Computed values

compound, space group, case, method, remark, result
Ga₃Mn₂, P4/m, "(110)-oriented surface, 8.5 Å film", r2SCAN meta-GGA, -, net magnetic moment μ 1.44 Bohr magnetons per atom
Au3Ag4, Immm, "(010) surface, 8.2 Å film", HSE12s, -, electronic density of states near the Fermi level (within about 0.2 eV) 0.251 states/eV per atom
CoCu₂Br₄, I4̄2m, "(101)-oriented surface, 14.8 Å film", HISS, -, electron affinity 3.49 eV
FePdNi, I4mm, -, GGA-PBEsol, without LO-TO splitting, ω_max(Γ) 280 cm^-1